Formula  Case  Functional  Remark  ΔE_conv [eV]
bare r-TiO2(110) (r = rutile)  reaction Ti* + 2 BF3(g) → [2 B in Ti's place, with 2 F adsorbed]* + TiF4(g) at a top Ti atom (originally bonded to 5 O), 1.15 nm² cell  RPBE//r²SCAN+rVV10  not checked against measurements; sensitive to the slab's thickness; the new atom lies far from the old one's site  -1.00